Computed values

Task: estimate the ωB97M-V//r²SCAN+rVV10 result for SiH2Cl2 adsorbed on bare amorphous Al2O3 (coverage 0.90 per nm², intact) (remark: not checked against measurements; one small patch, and a learned potential made the glass; at best metastable, as a reacted form is lower in r2SCAN+rVV10).
Answer: energy of adsorption, negative when adsorption is favorable -0.67 eV

Task: estimate the r²SCAN+rVV10 on r²SCAN geometries result for a single extra Ni atom in B- and P-containing silicate glass (BPSG) with 3 B and 2 P per 14 Si (Fermi energy at midgap) (remark: not checked against measurements; the glass is a bond-switching model).
Answer: lowest-energy charge state 1 e

Q: What does rev-vdW-DF2 give for the reaction cyclo[CH(Si)CHCHCHCH]* → (Cp)* + Si* on Ni/Si-terminated NiSi(010) (axes b < a < c) (remark: this method missed its lab check)?
A: The activation barrier relative to the adsorbed reactant is 0.47 eV.

Q: What does harmonic transition-state theory on optB88-vdW//rev-vdW-DF2 give for the reaction Hf(CH3)(Cp)* → Hf(Cp)* + CH3* on Si-terminated HfSi(210) (axes b < c < a) (remark: the same calculation in rev-vdW-DF2 missed its lab check on barriers)?
A: The log10 of the forward rate constant in s⁻¹ at 200 °C is -1.6, the log10 of the forward rate constant in s⁻¹ at 300 °C is 1.0, the log10 of the forward rate constant in s⁻¹ at 400 °C is 2.8 and the 300 °C reverse rate constant per site at unit coverages, log10(k/s⁻¹) is 10.5.

Task: estimate the HSE06 on r²SCAN geometries result for a Zn atom (bonded to 4 O; 2.55 Å from the defect) at interstitial H (charge +1; as a hydroxyl; nearest metals Zn at 2.3 Å, Zn at 2.4 Å, Ga at 2.5 Å, Zn at 2.5 Å and Zn at 2.5 Å) in amorphous Ga-Zn oxide (Ga:Zn = 1:2) (remark: such values missed their lab check; a learned potential made the glass; the sign means little, as η is near 1).
Answer: ⁶⁷Zn quadrupole coupling constant (C_Q) 15.8 MHz

Task: estimate the B3LYP-D4/C-PCM result for the AlP model cluster Al(OH)<sub>2</sub>(H<sub>2</sub>O)-PH<sub>2</sub> at the second intermediate of its aluminum–phosphorus bond cleavage by H<sub>3</sub>PO<sub>4</sub> in aqueous medium (3 further explicit waters, etchant at 1 mol/L, a path on which the metal first binds the new group; at this point: with the bond whole and a new group other than water on the metal).
Answer: Al–P(leaving group) distance 2.377 angstrom

Task: estimate the PBEsol on HSE06 geometries result for Ag<sub>Si</sub> in zinc blende SiGe (an ordered alloy, charge -1, spin 1, about C3v symmetry, nucleus: Ge with 4 Si at 2.40 to 2.41 Å, 6.05 Å from the atom with the most spin, mean of 6 alike) (remark: the ground state is unsure; the isotropic part lacks core polarization).
Answer: ⁷³Ge isotropic HF parameter a -5.26 MHz and uniaxial part (A∥ − A<sub>iso</sub>)/2 of the Ge-73 hyperfine tensor -0.89 MHz

Task: estimate the r²SCAN result for N_i at the Si-terminated core of the 30° Shockley partial of a basal-plane dislocation in SiC (silicon carbide) (No. 186) (4H polytype, Burgers vector 1/3⟨1-100⟩, line along ⟨11-20⟩, glide plane (0001), core structure: glide set, with its core atoms paired along the line, one defect per 12.3 Å of line).
Answer: N nearest-neighbour distance at the dislocation core (q = +1) 1.45 angstrom, Löwdin Q(N), core site, charge state +1 -0.73 e, distance of the lowest-energy site from the dislocation core centre, charge state +1 1.3 angstrom and percentage excess in Voronoi volume, in the pristine core, at its preferred site in charge state +1 2.5 %

Q: What does r²SCAN on r²SCAN+rVV10 geometries give for a C atom (in C5HF6O2; bonded to H and 2 C) of reacted hexafluoroacetylacetone (enol) (split into C5HF6O2 (on Y) and H (on O)) on Y<sub>2</sub>O<sub>3</sub>(111) (bixbyite, hydroxylated, bridging OH: 3.1 nm⁻²) (adsorbed at an areal density of 0.52/nm²) (remark: other products may be lower; less sure, as electrons probably drifted into a level that the hole pulls down)?
A: The Q<sub>Bader</sub> of C (final state, incl. core-hole charge) is -1.25 e and the adsorbate Bader electron gain in the core-hole state (overstates charge transfer) is 0.18.

Q: What does ωB97M-V//ωB97X-D3(BJ) give for the addition channel of the gas-phase MoOCl<sub>4</sub> + HF reaction leading to Mo(OH)Cl<sub>4</sub>F (remark: not checked against measurements)?
A: The molar reaction enthalpy Δ<sub>r</sub>H at T = 298 K is 65.5 kJ/mol, the Gibbs free energy of reaction at 100 °C and 1 bar is 113.9 kJ/mol, the Gibbs free energy of reaction at 200 °C and 1 bar is 127.2 kJ/mol, the Gibbs free energy of reaction at 300 °C and 1 bar is 140.4 kJ/mol and the Gibbs free energy of reaction at 400 °C and 1 bar is 153.5 kJ/mol.

Q: What does r²SCAN+rVV10 give for a loss peak (mostly the O-H stretch of weakly hydrogen-bonded OH bonded to Si; the 2nd highest in wavenumber of 3 such) in the infrared difference spectrum (after less before, reacting groups only, field normal to the surface, 20 cm-1 line width) of the step O-MoOCl3* + NH3 → O-MoOCl2(NH2)* + HCl (earlier: MoOCl4 binds at O-H and loses Cl as HCl) on OH-terminated α-cristobalite SiO<sub>2</sub>(101) with 4.9 single Si-OH groups per nm² (A<sub>cell</sub> = 1.6 nm²) (remark: not checked against measurements; the product may have lower forms)?
A: The decrease in IR intensity per cell (single-line equivalent, matched by peak height) is 13 km/mol.

Task: estimate the r²SCAN result for the (Ga<sub>Zr</sub>–Ti<sub>Zr</sub>) defect complex in monoclinic zirconium dioxide (No. 14) (q = -1) (remark: such values missed their lab check).
Answer: initial-state O 1s BE shift vs. pristine bulk (one atom, 1.0 Å from defect center) -0.33 eV, initial-state O 1s BE shift vs. pristine bulk (one atom, 2.1 Å from defect center) 0.00 eV, initial-state O 1s BE shift vs. pristine bulk (one atom, 2.2 Å from defect center) -0.24 eV, initial-state O 1s BE shift vs. pristine bulk (one atom, 2.4 Å from defect center) -0.30 eV, initial-state O 1s BE shift vs. pristine bulk (one atom, 2.7 Å from defect center) -0.22 eV and average change in oxygen 1s binding energy from its perfect-crystal value for 2 atoms 2.9 Å from the defect center (initial-state approximation) -0.29 eV

Q: What does DD-r²SCAN give for Cl on P's site in zinc-blende GaP (F-43m) (net spin 1 μB at charge +1 and 0 μB at charge 0) (remark: one charge is never the lowest (negative U); one vibration describes it poorly; from an extrapolated curve; such barriers missed their lab check, and real ones can be far lower)?
A: The ΔE<sub>b</sub> for hole capture, q = 0 (classical, from potential energy curves along the configuration coordinate) is 0.00 eV.

Q: What does transition-state theory with Eckart tunneling on PBE0-D3(BJ)//ωB97X-D3(BJ) give for the gas-phase insertion MoHCp(CO)3 + SiF2 → Mo(SiHF2)Cp(CO)3 (remark: the same calculation in ωB97M-V missed its lab check on rates; part of the path wasn't followed, so the barrier may be higher; may be far slower at low pressure)?
A: The log₁₀[k<sub>∞</sub>(100 °C)/(cm³ molec⁻¹ s⁻¹)] is -26.3, the log₁₀[k<sub>∞</sub>(200 °C)/(cm³ molec⁻¹ s⁻¹)] is -23.8, the log₁₀[k<sub>∞</sub>(300 °C)/(cm³ molec⁻¹ s⁻¹)] is -22.2 and the log₁₀[k<sub>∞</sub>(400 °C)/(cm³ molec⁻¹ s⁻¹)] is -21.0.

Task: estimate the r²SCAN result for Ca<sub>Al</sub> in Ni<sub>2</sub>Al<sub>3</sub> (No. 164) (lowest-energy inequivalent site) (remark: not checked against measurements).
Answer: Ca impurity formation energy, referenced to bulk Ca and bulk Al 2.63 eV

Task: estimate the r²SCAN on HSE06 geometries result for Au<sub>Ti</sub> in tetragonal STO (No. 140) (charge 0, spin 1/2, about C1 symmetry, nucleus: Au with 6 O at 1.98 to 2.15 Å, part of the defect and with the most spin) (remark: this charge is never the stable one; some of the distortion may be the host's own).
Answer: spin-up minus spin-down electron count in the atom's Voronoi cell 0.411 electrons